Calculated properties

cubic Rb₂GeVF₆ [Fm3̄m, no. 225]
functional: r2SCAN+U
formation enthalpy: -2.75 eV per atom

orthorhombic BiLaO₃ [Pnma, no. 62]
functional: r2SCAN
formation enthalpy: -2.46 eV per atom

NiMn2Se5 [Cmcm]
functional: r2SCAN+rVV10
formation enthalpy: -0.53 eV per atom

orthorhombic CdLiCs₂Br₅ [Cmc2₁, no. 36]
functional: r2SCAN+rVV10
formation enthalpy: -1.64 eV per atom

trigonal ordered Sr₀.₅Ca₀.₅CuP [P3̄m1, no. 164]
functional: r2SCAN
formation enthalpy: -0.98 eV per atom

YCu4P2 [P42/mnm]
functional: r2SCAN
formation enthalpy: -0.60 eV per atom

monoclinic Sc₄NIBr₄ [C2/m, no. 12]
functional: r2SCAN+rVV10
formation enthalpy: -1.70 eV per atom

orthorhombic InCo₂Dy [Pmma, no. 51]
functional: r2SCAN
formation enthalpy: -0.31 eV per atom

orthorhombic Ga₃Ca₃Ge₂ [Cmcm, no. 63]
functional: r2SCAN
formation enthalpy: -0.60 eV per atom

MgTeO4 [Cmmm]
functional: r2SCAN
formation enthalpy: -1.75 eV per atom

tetragonal RuNiScY [P4mm, no. 99]
functional: r2SCAN
formation enthalpy: -0.45 eV per atom

orthorhombic Sn₅Au [Cmmm, no. 65]
functional: r2SCAN
formation enthalpy: 0.18 eV per atom

Y3Pt4Zn4 [Immm]
functional: r2SCAN
formation enthalpy: -0.97 eV per atom

monoclinic Zn₉Fe₃Zr [C2/m, no. 12]
functional: r2SCAN
formation enthalpy: -0.07 eV per atom

monoclinic ZrCa₂Na₃O₆ [C2/m, no. 12]
functional: r2SCAN
formation enthalpy: -2.60 eV per atom

tetragonal VSiSb [P4/nmm, no. 129]
functional: r2SCAN
formation enthalpy: -0.29 eV per atom